First-principles data

LC-ωPBE-D3(BJ)/SMD//B3LYP-D4 gives Sn–O bond cleavage in the Sn(OH)3–OGa(OH)2(H2O) cluster (model of oxides of In, Ga, Zn or Sn such as IGZO or ITO) by aqueous HF2⁻ (3 additional explicit water molecules, 1 M etchant, pathway in which the metal first binds the incoming group) (remark: this method missed its lab check; the change with temperature is unreliable; the metal has fewer neighbors than in many solids, so may react far more easily than its film; the metal may hold too few waters; ωB97M-V's barriers on metals are below measured ones; forms with a further bridge, which can be much lower, were left out) a base-10 logarithm of the per-bond Eyring rate in s⁻¹ at 80 °C and an etchant concentration of 1 mol L⁻¹ of 7.2.